Calculated properties

* AlPO4 (P21), -2.4% biaxial strain in the (001) plane: SOGGA energy relative to the unstrained cell 2.369 meV/atom, mean in-plane stress, positive in tension -0.718 GPa
* Ta5Pt (C2/m), +1.5% biaxial strain in the (100) plane, other dimensions held: SevenNet-0 (machine-learned potential) (remark: without LO-TO splitting) highest zone-center phonon 126 cm⁻¹
* CdMg4O5 (I-4m2), +2.25% shear strain between [001] and [100]: r2SCAN meta-GGA static dielectric constant 7
* Ta2GaB (R3m), on the lattice of Ta2GaC: HSE06 hybrid DFT lowest optical phonon at the zone centre (negative if imaginary) 118.5 cm⁻¹
* fluorite CdF2 (Fm-3m), -1.5% uniaxial strain along [111]: r2SCAN meta-GGA calculated band gap 3.7 eV; vs expt.: unstrained CdF2 (cubic fluorite, Fm-3m): band gap = 8.0 eV
* InAl4As4Bi (R3m): DFT (PBEsol) elastic constant C44 27.23 GPa, Poisson's ratio (Hill average) 0.283, longitudinal speed of sound in a polycrystal 4.600 km/s, transverse speed of sound in a polycrystal 2.530 km/s, elastic Debye temperature 285.0 K
* CdPb2Zn2Se5 (R3m), at the lattice parameters of CdHg2Zn2Se5: SevenNet-l3i5 (machine-learned potential) (remark: without LO-TO splitting) highest zone-center phonon 226 cm⁻¹
* ZrS2 (C2/m): PET-OMat-S+D3(BJ) (machine-learned potential) formation energy -1.6 eV per atom; vs expt.: ZrS2 (α, P-3m1): formation enthalpy = -577.39 kJ/mol, or -1.9948 eV/atom (298 K)
* CsRb2ReO4 (I-4), (001) biaxial strain, ε = +2.4%: DFT (PBEsol) static dielectric constant 10
* CaLiSn (I4/mmm), at the lattice parameters of CaLiBi: DFT (PBEsol) lowest optical phonon at the zone centre (negative if imaginary) 55.85 cm⁻¹
* Hg7Se2Te5 (R3m): PET-MAD-S 1.6 (machine-learned potential) bulk modulus 40 GPa
* ordered Mo0.25W0.75 (P2/m): r2SCAN meta-GGA phonon-limited resistivity at 300 K 5 μΩ cm
* BaRuP (P4/nmm): HISS calculated band gap 0.0 eV
* Ba2Ga4TeSe7 (Pm): DFT (PBEsol) volume 29 Å³ per atom
* SnS2 (I-42d): r2SCAN meta-GGA volume 29 Å³ per atom
* Li4NCl (R-3m): DFT-LDA calculated smallest direct gap 2.031 eV
* In4P2AsSb (P3m1), (0001) biaxial strain, ε = -2%: DFT (PBEsol) volume 27 Å³ per atom
* Mg4TaNbN6 (Cm), under 2.5 GPa pressure: DD-RSH-CAM calculated band gap 3.3 eV
* orthorhombic CsPbBr3 (Pnma), -1.6% [010] uniaxial strain: DD-r2SCANH calculated smallest direct gap 4.930 eV
* HfNbVN3 (P312): PET-OMat-S (machine-learned potential) formation energy -1.1 eV per atom
* Lu3C2 (P-3m1): r2SCAN+SOC volume 19 Å³ per atom
* B2 PdAl (Pm-3m): r2SCAN meta-GGA lattice constant a 3.052 Å, density 7.796 g/cm³, mean distance to the nearest neighbour 2.643 Å, mean distance from Pd to its 8 nearest neighbours 2.643 Å; vs expt.: a = 3.046 Å (CsCl type (B2), high-temperature form, X-ray diffraction), density = 7.812 g/cm³ (cubic, phase stable above 1128 K, X-ray)
* ZrTe2 (C2/m): r2SCAN meta-GGA bulk modulus 34 GPa
* CdGa4Sb4Te (R3m): PET-OMat-S+D3(BJ) (machine-learned potential) bulk modulus 47 GPa